DFT results

rutile TiO2 with 1 In for Ti and 1 interstitial H in 16 formula units, lowest arrangement found, stress-free, space group P1, the ideal rutile cell's axes a ≤ b, single domain at 0 K and fixed strain; r2SCAN+rVV10 with PBEsol's Born charges and ε∞ (remark: this method missed its lab check; the rutile cell can't hold a distortion that may lower it; the cell is polar, so this may be a frozen ferroelectric's response; undoped rutile TiO2 comes out much too soft); lowest principal static permittivity 140; middle principal static permittivity 164; highest principal static permittivity 321
rutile-type TiO2 with 1 substitutional B on the Ti sublattice and 1 interstitial H per 16-formula-unit cell, lowest-energy configuration found, relaxed to zero stress, space group P1, ideal rutile axes with a ≤ b, single domain at 0 K and constant strain; LDA (remark: the same calculation in r2SCAN+rVV10 missed its lab check; the rutile cell can't hold a distortion that may lower it; the cell is polar, so this may be a frozen ferroelectric's response; undoped rutile TiO2 comes out much too soft); lowest principal static permittivity 93.2; middle principal static permittivity 110; highest principal static permittivity 154